## non-crystalline InGaZnO4 formed by cooling at 3 kelvin per picosecond, O atom (neighbours Ga at 1.84 Å (which has 4 O), Ga at 1.87 Å (4 O), Zn at 1.97 Å (4 O)), no defects, quench #4
LAK ΔSCF on r2SCAN geometries results
remark: not checked against measurements; a learned potential made the glass
ΔE_B(O 1s) with respect to the pristine-film O average: 0.61 eV